Computed values

m-zirconia, C_O-Si_Zr pair, charge +1, spin 1/2, on the O site with 4 Zr at a mean 2.21 Å, about C1 symmetry, nucleus: Zr with 7 O at 2.02 to 2.41 Å, 3.39 Å from the atom with the most spin | PBEsol on HSE06 geometries (remark: this charge is never the stable one; the isotropic part is numerically unsure by about 3 MHz; the isotropic part lacks core polarization) | isotropic component of the ⁹¹Zr hyperfine tensor: -6.92 MHz